Computed values

## La2Pd2PAsO2 [P4mm], silicon-for-arsenic substitution (SiAs), on 1 of 4 sublattice sites
DFT-PBEsol results
density of states within about 0.4 eV of the Fermi level: 0.381 states/eV per atom